[MACE-MPA-0+D3(BJ) (machine-learned potential)] CsCl-type CaO: energy relative to the rock-salt phase = 414.6 meV/atom